CdPbPo2 (space group P212121) | r2SCAN+rVV10 | V/N 35.2 Å^3/atom
BaAg2Hg2O4 (space group P4/nbm) | HSE06 hybrid DFT | computed E_g (direct) 1.32 eV
FePd (space group Fd-3m) | r2SCAN meta-GGA | mass density 9.75 g/cc | formation energy with respect to competing phases 92 meV atom⁻¹ | cohesive energy 4.41 eV atom⁻¹ | density of states at the Fermi energy 0.77 per eV per atom
CuSe2O5 (space group C2/c) | r2SCAN meta-GGA | E(lowest non-altermagnetic order) − E(lowest altermagnetic order) 0.0 meV per magnetic atom | mean altermagnetic band splitting 0.029 eV | max. AM spin splitting 0.17 eV
Y13Co4Ni2 (space group Immm) | r2SCAN meta-GGA | maximum local magnetic moment 1.01 μ_B | saturation magnetic polarisation J_s 0.04 T | magnitude of the spin polarization at the Fermi level 46 % | min(E_non-FM) − E_FM 0.0 meV per magnetic atom
PCl4 (space group P-421m) | r2SCAN+D4 | V/N 27.8 Å^3/atom
GdPdAl (space group P-62m) | DFT (PBE) | mass density 7.86 g/cc | formation energy with respect to competing phases 9 meV atom⁻¹ | cohesive energy 4.46 eV atom⁻¹ | density of states at the Fermi energy 0.73 per eV per atom
Cu2MnAl-type Ti2CoGa | r2SCAN meta-GGA | total magnetic moment per atom 0.00 μB/atom
CaBeGe (space group P4/nmm), no spin | DFT (PBE) | formation energy from the elements -0.38 eV atom⁻¹
Fe5(OH)3F7 (space group P1) | r2SCAN+U | formation energy from the elements -2.00 eV atom⁻¹
KSrRh4As4 (space group P4/mmm) | r2SCAN meta-GGA | compression modulus 62 GPa
MnSnO4 (space group I41md) | r2SCAN meta-GGA | V/N 10.7 Å^3/atom
Li5Ca3MnN6 (space group P21/m) | r2SCAN meta-GGA | total magnetic moment per atom 0.00 μB/atom
KAu3Te2 (space group C2/m) | r2SCAN meta-GGA | total magnetic moment per atom 0.00 μB/atom
Mn2Rh4AlSi (space group I41/amd) | r2SCAN meta-GGA | formation energy from the elements -0.83 eV atom⁻¹
LiIrAl2 (space group Fm-3m) | DFT (PBE) | modulus of rigidity 62 GPa | Young's modulus E 162 GPa
PdSeIBr (space group P-1) | HSE06 hybrid DFT | computed bandgap energy 1.31 eV
NaGd3As2S2 (space group R-3m) | r2SCAN+rVV10 | formation energy from the elements -1.84 eV atom⁻¹
Li4Co3O7 (space group Cm) | r2SCAN+U | mass density 4.74 g/cc | formation energy with respect to competing phases 44 meV atom⁻¹
half-Heusler FeZrTe | DFT (PBE) | total magnetic moment per atom 0.00 μB/atom
Mg3TeO6 (space group R3) | r2SCAN meta-GGA | total magnetic moment per atom 0.00 μB/atom
CeZr3NbN5 (space group R3m) | r2SCAN meta-GGA | mass density 7.74 g/cc | cohesive energy 6.90 eV atom⁻¹ | density of states at the Fermi energy 0.41 per eV per atom
Na2SrBi2O5 (space group C2) | r2SCAN+rVV10 | mass density 6.69 g/cc | cohesive energy 4.15 eV atom⁻¹
LiTiSi2O6 clinopyroxene (space group C2/c) | r2SCAN meta-GGA | mass density 3.23 g/cc | formation energy with respect to competing phases 2 meV atom⁻¹ | cohesive energy 6.24 eV atom⁻¹
MgTi2Cu2P4 (space group P-3m1) | r2SCAN meta-GGA | mass density 4.38 g/cc | formation energy with respect to competing phases 25 meV atom⁻¹ | cohesive energy 4.36 eV atom⁻¹ | density of states at the Fermi energy 0.24 per eV per atom
KCuMnF6 (space group C2/c) | r2SCAN+U | computed bandgap energy 1.46 eV
Cs4Sn3I12 (space group Im-3m) | r2SCAN+rVV10 | mass density 4.69 g/cc | formation energy with respect to competing phases 45 meV atom⁻¹ | cohesive energy 2.66 eV atom⁻¹ | density of states at the Fermi energy 0.25 per eV per atom
LiBaMg (space group P4122) | r2SCAN meta-GGA | mass density 2.67 g/cc | cohesive energy 1.80 eV atom⁻¹ | density of states at the Fermi energy 1.10 per eV per atom
LiPdIrF6 (space group P-31c) | r2SCAN meta-GGA | total magnetic moment per atom 0.00 μB/atom
MnCuSb (space group P4/nmm) | DFT (PBE) | mass density 7.57 g/cc | formation energy with respect to competing phases 114 meV atom⁻¹ | cohesive energy 3.26 eV atom⁻¹ | density of states at the Fermi energy 0.34 per eV per atom
Li3ZnInSi2 (space group P63mc) | r2SCAN+rVV10 | total magnetic moment per atom 0.00 μB/atom
MnPoBr6 (space group R-3) | r2SCAN+U+rVV10 | formation energy from the elements -0.74 eV atom⁻¹